{"compound": "isolated slab with 6 metal-atom layers built from bulk ferroelectric Pca21 ZrO2 in the (010) orientation", "system": "polar axis c, 2×1 cell, bare, doped with 2 N for O and 1 O vacancy per 54 Å² cell, dopants in the second cation layer", "method": "r²SCAN on r²SCAN+rVV10 geometries", "remark": "the same calculation in r2SCAN+rVV10 missed its lab check; the doped film is only metastable; includes a rearrangement of a face with the dopants in the middle", "segregation energy (mid-slab reference, negative values favourable) [eV per N]": -0.076}